Computed values

Compound & Space group & Method & Remark & Mixing enthalpy with respect to Fm$\bar{3}$m Rb$_{2}$LiInCl$_{6}$ and Fm$\bar{3}$m Cs$_{2}$LiInCl$_{6}$ [meV per atom] \\
\hline
Cl$_{6}$CsInLiRb & #216 & MACE-MPA-0 (machine-learned potential) & doubtful: the cell and its end members may not have kept one structure & 0.523 \\